DFT results

Within DFT-r2SCAN, Pd5CuIn4 (P4/mmm) is found to have an average DOS within approximately ±0.2 eV of the Fermi level of 0.347 states/eV per atom.
Within r2SCAN+SOC, Nb4V2Mo3 (P-3m1) is found to have an average DOS within approximately ±0.2 eV of the Fermi level of 1.029 states/eV per atom.
Within DFT-r2SCAN, a (0 0 1)-oriented ordered Sb$_{2}$Se$_{1.5}$Te$_{1.5}$ surface (Immm, No. 71) (film thickness 10.8 Å) (remark: doubtful) is found to have an average DOS within approximately ±0.2 eV of the Fermi level of 0.394 states/eV per atom.
Within DFT-PBEsol, a (11$\bar{2}$0)-oriented BaYZn$_{2}$Ge$_{2}$ surface (P$\bar{3}$m1, No. 164) (film thickness 4.2 Å) is found to have an average DOS within approximately ±0.2 eV of the Fermi level of 0.828 states/eV per atom.
Within DFT-r2SCAN, a (1 1 0)-oriented CuGaGe surface (F$\bar{4}$3m, No. 216) (film thickness 4.1 Å) (remark: doubtful) is found to have an average DOS within approximately ±0.2 eV of the Fermi level of 0.409 states/eV per atom.
a (1 0 0)-oriented NiCu$_{2}$Al surface (I$\bar{4}$m2, No. 119) (film thickness 9.1 Å) was studied in DFT (LDA), where its average DOS within approximately ±0.2 eV of the Fermi level equals 0.445 states/eV per atom.
Sc$_{2}$ZrN$_{3}$ (Immm, No. 71) was studied in r2SCAN+D3(BJ), where its average DOS within approximately ±0.2 eV of the Fermi level equals 0.182 states/eV per atom.
Within DFT-r2SCAN, CoNiCu (P4mm, No. 99) is found to have an average DOS within approximately ±0.2 eV of the Fermi level of 0.852 states/eV per atom, a spin polarization ratio near the Fermi energy of -65.59 %, a G$_{VRH}$ of 49.49 GPa, an E$_{Hill}$ of 136.7 GPa, a C11 of 368.2 GPa and a C12 of 76.79 GPa.
Within BLYP, the (100) surface of CaCu2Zn2 (I4/mmm) (6.2 Å film) is found to have an average DOS within approximately ±0.2 eV of the Fermi level of 0.392 states/eV per atom.
Within DFT-PBEsol, a (1 0 0)-oriented Ca$_{6}$ZnGa surface (I4/mmm, No. 139) (film thickness 5.2 Å) is found to have an average DOS within approximately ±0.2 eV of the Fermi level of 0.868 states/eV per atom.
Within DFT-HSE06, a (1 0 1)-oriented Nb$_{4}$BSi surface (P4/mcc, No. 124) (film thickness 7.6 Å) is found to have an average DOS within approximately ±0.2 eV of the Fermi level of 0.523 states/eV per atom.
Within DFT-r2SCAN, a (0 0 1)-oriented V$_{2}$W$_{5}$ surface (C2/m, No. 12) (film thickness 20.6 Å) is found to have an average DOS within approximately ±0.2 eV of the Fermi level of 0.570 states/eV per atom.